Calculated properties

The etch step (*Si)(*SiH)SiBr2 + Br2(g) → (*Si)SiBr3 + *SiHBr (Br2 breaking the Si-Si chain bond; once the site has reacted with 1 HBr) on Si(110), with one H on each top Si atom (1.25 nm² cell) was studied in HSE06-D3(BJ)//r2SCAN+rVV10 (remark: its k-points omit Γ, so the gap may be too wide), where its calculated energy gap Eg of the thin slab with its surface states prior to the reaction equals 2.43 eV, its highest occupied level of the slab relative to the vacuum level before reaction equals -5.83 eV and its energy of the lowest unoccupied state of the initial slab, referenced to vacuum equals -3.40 eV. a zero-bias junction of w-GaN(0001) with V-terminated VN(111) on both sides (8 cation planes across the film, misfit taken up by straining the rock-salt VN, single-domain configuration) was studied in PBEsol on r2SCAN+rVV10 geometries (remark: the same calculation in HSE06 missed its lab check; an interface reacted; carriers spilled into the film in r2SCAN+rVV10, so barriers and fields reflect a pinned band edge, not the interface; in GaN, electron barriers came out too high and hole barriers too low), where its φBn at the interface where P points from the electrode into the film equals -0.81 eV, its n-type SBH (polarization into the interface) equals 1.19 eV, its hole barrier height for polarization directed away from the interface equals 2.67 eV and its hole injection barrier at the electrode to which the polarization points equals 0.68 eV. Within rev-vdW-DF2, CH3 adsorbed on the Ir(211) surface with 1.6 preadsorbed acetylacetonate ligands per nm² (1.82 nm² cell, acac: acetylacetonate) (remark: this method missed its lab check on clean surfaces; the layer has a lower arrangement that the search missed; the search may have missed a lower arrangement of the layer; the clean surface's cell may differ in width) is found to have a shift in adsorption energy vs. the clean surface (positive if weaker) of 0.14 eV. the gas-phase ligand-exchange reaction IrCl(CO)3 + SiH2Cl2 → IrH(CO)3 + SiHCl3 was studied in transition-state theory with Eckart tunneling on PBE0-D3(BJ)//ωB97X-D3(BJ) (remark: not checked against measurements), where its log₁₀ of the rate coefficient in cm³ molecule⁻¹ s⁻¹ at 100 °C in the high-pressure limit equals -18.9, its log₁₀ of the rate coefficient in cm³ molecule⁻¹ s⁻¹ at 200 °C in the high-pressure limit equals -18.2, its log₁₀ of the rate coefficient in cm³ molecule⁻¹ s⁻¹ at 300 °C in the high-pressure limit equals -17.7 and its log₁₀ of the rate coefficient in cm³ molecule⁻¹ s⁻¹ at 400 °C in the high-pressure limit equals -17.3. Within LC-ωPBE-D3(BJ)/SMD//B3LYP-D4, Si–N bond cleavage in Si(NHSiH3)2F-NHSiH3 (silicon nitride cluster model) via acid hydrolysis with aqueous H3O⁺ (associative attack at 1 molar etchant, with 3 more water molecules included explicitly) (remark: this method missed its lab check; in ωB97M-V/SMD it lies below a neighboring minimum, so is no barrier from that side) is found to have a free energy of the hydrogen-transfer transition state TS2 with respect to the isolated reactants at 25 °C of 32.4 kJ/mol and a ΔG(separated reactants → H-transfer TS3) at 25 °C of 26.9 kJ/mol. Within r2SCAN-D4/SMD//B3LYP-D4, the hydrolytic cleavage of Si-O in Si(OH)3-OH facilitated by HF, in water (associative attack at 1 molar etchant, with 3 more water molecules included explicitly) (remark: this method missed its lab check; the change with temperature is unreliable) is found to have a log10 of the reaction rate per bond in 1/s from the Eyring equation at 80 °C with 1 M etchant of 0.6. An O atom (bonded to 1 In, 1 Ga and 2 Zn; 3.31 Å from the defect) at interstitial H (charge +1; as a hydroxyl; nearest metals Ga at 2.6 Å, Zn at 2.6 Å, In at 2.7 Å, In at 2.7 Å and In at 2.7 Å) in amorphous indium gallium zinc oxide with an atomic ratio of In:Ga:Zn = 2:3:1 was studied in r2SCAN meta-GGA (remark: such values missed their lab check; a learned potential made the glass; the structure isn't a minimum in HSE06; includes a lasting rearrangement of the glass), where its ¹⁷O quadrupole coupling C_Q (eQV_zz/h) equals -4.44 MHz and its electric field gradient asymmetry parameter equals 0.39. Within ωB97M-V/C-PCM//B3LYP-D4, the aqueous cleavage of the Si-N bond of Si(OSiH3)(NH2)2-NHSiH3 (a cluster model of silicon oxynitride) by water (helped by NH3) (3 further explicit waters, etchant at 1 mol/L, associative path) (remark: this method missed its lab check; the change with temperature is unreliable; probably overstates the barrier, as another protonated group would leave first; ωB97M-V's Si-N barriers are far below those from measured etch rates) is found to have a log10 of the reaction rate per bond in 1/s from the Eyring equation at 80 °C with 1 M etchant of 2.0. Within HSE06 hybrid DFT, interstitial O near the interface of amorphous Al2O3 on amorphous In3GaZn2O8 (1.3 Å into the amorphous Al2O3 from interface 1, bonded to 2 O at charge +2, bonded to 3 Al at charge -2, Fermi level at the VBM of amorphous In3GaZn2O8, against O2 molecules) (remark: one site in one model; includes a wider rearrangement of the stack; not converged with the cell's size; not checked against measurements) is found to have a formation energy (q = 0) of 1.55 eV. A C atom (bonded to H and 2 C; one of 4 alike) of intact adsorbed MgCp2 on bare RuAl(110) surface (surface concentration Γ = 1.00 nm⁻²) was studied in r2SCAN on r2SCAN+rVV10 geometries (remark: partly dissociated, with a bond stretched by over 18%; at best metastable, as a reacted form is lower), where its Bader effective charge of carbon in the ground state equals -0.10 e. Within PBEsol on HSE06 geometries, the complex formed by a Hf vacancy defect and W on the Hf site (VHf–WHf) in ordered Hf0.5Zr0.5O2 in #7 (polar orthorhombic phase, Hf and Zr in alternate (001) planes, charge -1, spin 1/2, about C1 symmetry, nucleus: Zr with 7 O at 2.01 to 2.28 Å, 2.15 Å from the atom with the most spin) (remark: this charge is never the stable one; the isotropic part lacks core polarization) is found to have a ⁹¹Zr anisotropic hyperfine coupling constant b (A∥ = a + 2b) of -1.15 MHz. Within r2SCAN+rVV10, layered hexagonal (held flat) GaN with Mg on 12.5% of the cation sites and Mo on 4.17% of the cation sites (stress-free, one quasi-random Ga40Mg6Mo2N48 cell) (remark: not checked against measurements) is found to have a unit-cell dimension a of 3.341 Å and a unit-cell edge c of 4.645 Å. an orthorhombic (Pca2_1) Hf0.5Zr0.5O2(001) ferroelectric capacitor with Ti-terminated TiN(111) electrodes at zero bias (8 cation planes thick, ordered alloy, rock-salt TiN strained to fit the film, abrupt single-domain model, polarization counted from cubic fluorite, with Y in place of all the outermost cations and 1/2 O removed for each outermost cation at its top interface, polarized toward the top interface) was studied in RPBE on r2SCAN+rVV10 geometries (remark: not checked against measurements), where its out-of-plane electric field E_film (negative if opposed to the polarization P) equals -1.4 MV/cm. Within BEEF-vdW on rev-vdW-DF2 geometries, an ordered monolayer of the sulfonic acid C10H5F17O3S (R-SO3H → RSO3* + ½ H2, R = 1H,1H,2H,2H-perfluorodecyl) on bare Pt(111) (2.5 molecules per nm², 1 per cell) (remark: not checked against measurements) is found to have a per-molecule reaction energy ΔEr (from the uncoated surface and gaseous reactant, ΔEr < 0 favorable) of -0.83 eV and a work function of the unfunctionalized surface of 5.92 eV. Within HSE06 on r2SCAN geometries, a metal with a share of the trapped electrons at an O vacancy (charge 0) in amorphous In-Zn mixed oxide with a molar In-to-Zn ratio of 2:1 (remark: such values missed their lab check, which had only other elements; a learned potential made the glass; some sites may ionize in a larger cell; some sites aren't minima in HSE06; some sites include a lasting rearrangement of the glass) is found to have an absolute value of C_Q(¹¹⁵In), averaged over the 3 sites with 5-fold oxygen coordination of 138 MHz. P on the Cd site (PCd) in ordered Mg0.75Cd0.25Te in #215 (chemically ordered alloy, growth conditions giving the lowest formation energy, Δμ(P) = -0.01 eV, Δμ(Cd) = -0.94 eV with respect to elemental P and Cd) was studied in r2SCAN+rVV10 with HSE06 band edges (remark: not checked against measurements), where its E_form (EF at midgap) equals 2.19 eV. o-HfO2 (Pca2_1) anion-doped with S on 6.25% of the anion sublattice (uniform P → −P switching, O through the cation planes via Pbcm, unstressed Hf32O60S4 cell) was studied in DFT (PBEsol) (remark: not checked against measurements), where its ferroelectric switching energy barrier equals 91.9 meV per formula unit, its energy of the switched state referenced to the as-built state, dopants staying on the same sites equals -0.2 meV per formula unit and its spontaneous polarization Ps (half the switched charge along c) equals 55.3 μC/cm2. Within r2SCAN meta-GGA, an O atom (bonded to 1 Ga and 3 Zn; 3.15 Å from the defect) at an O vacancy (charge +2; the missing O was bonded to 2 Ga and 1 Zn; nearest metals Ga at 1.9 Å, Zn at 2.3 Å, Ga at 2.6 Å, Zn at 3.2 Å and Zn at 3.2 Å) in amorphous indium gallium zinc oxide with an atomic ratio of In:Ga:Zn = 1:2:1 (remark: not checked against measurements; a learned potential made the glass; without the cell's charged background, about 0.2 eV higher per unit of positive charge; with the core hole its sign may differ) is found to have an O 1s binding energy shift in the initial-state approximation, relative to the O mean in the pristine film of 0.35 eV and an initial-state contribution to the O 1s binding energy shift, referenced to the same atom with no defect present of 0.15 eV. The complex formed by a H interstitial and Si on the B site (H_i–Si_B) in BN (boron nitride) in #216 (charge +1, spin 1/2, about C3v symmetry, nucleus: N with 3 B at 1.57 Å and 1 Si at 1.70 Å, 3.32 Å from the atom with the most spin) was studied in HSE06 hybrid DFT (remark: this charge is never the stable one), where its p contribution to the site's PAW-sphere spin magnetisation equals 0.003 electrons. Within HISS + transition-state theory with a kT/h prefactor, an intact Si–N bond near the interface between Si4O5N2 and Si(001) (0.9 Å into the Si from interface 1, total charge 0, reaction: Si-N + H2 → Si-H + H-N) (remark: one path at one site in one model; not checked against measurements) is found to have a log10 of the ZPE-corrected forward rate constant in s⁻¹ at 125 °C of -7.0, a log10 of the ZPE-corrected forward rate constant in s⁻¹ at 400 °C of 1.4, a base-10 logarithm of the reverse rate constant (s⁻¹) including zero-point energy at 125 °C of -17.5 and a base-10 logarithm of the reverse rate constant (s⁻¹) including zero-point energy at 400 °C of -4.8. Within r2SCAN-D4//ωB97X-D3(BJ), the reaction SiH2I2(g) + Si2Cl6(g) → SiH2ISiCl3(g) + SiCl3I(g) (remark: not checked against measurements) is found to have a molar reaction enthalpy ΔrH at T = 298 K of 3.9 kJ/mol. Within PBEsol ΔSCF on HSE06 geometries, a Ga atom (bonded to 4 O at 1.85 to 1.97 Å; 3.0 Å from the defect's centre; 0.1 Å into the amorphous Al2O3 from the interface) at an O vacancy (charge +2; 1.9 Å into the amorphous Al2O3 from the interface) in a stack of amorphous Al2O3 film on amorphous InGa3Zn2O8 (remark: atoms' shifts narrowly missed their lab check; one small model of the interface; includes this model's interface dipole) is found to have a ΔBE(Ga 2p) vs. the interior mean of defect-free amorphous InGa3Zn2O8 of 1.15 eV, an initial-state part of ΔEB(Ga 2p) w.r.t. the mean EB of interior sites in amorphous InGa3Zn2O8 with the defect absent of 1.04 eV and a final-state shift ΔEFS(Ga 2p) vs. the mean line inside a-InGa3Zn2O8 without the defect of 0.11 eV. Within HSE06 hybrid DFT, interstitial C near the interface of nitrided SiO2 on 4H-SiC(11-20) (0.1 Å into the amorphous SiO2 from interface 2, bonded to 1 H + 1 N + 1 Si at charge +2, bonded to 1 O + 2 Si at charge -2) (remark: one site in one model; its rebonding leaves an atom further out short of a bond) is found to have a net spin magnetic moment in charge state -2 of 0.00 μ_B, a closest-neighbor bond length of the C atom, to O, charge state -2 of 1.464 Å and a net atomic charge on the C atom from IAO population analysis, charge state -2 of -0.80 e. The reaction Cu* + DME(g) → Cu(DME)* (DME = 1,2-dimethoxyethane) at a top Cu atom (originally bonded to 3 Cl) on (110) facet of CuCl (1.60 nm^2 surface supercell) was studied in RPBE//r2SCAN+rVV10 (remark: not checked against measurements; the whole slab distorted, so it may not be the real surface), where its reaction energy of the ligand uptake step equals 0.68 eV.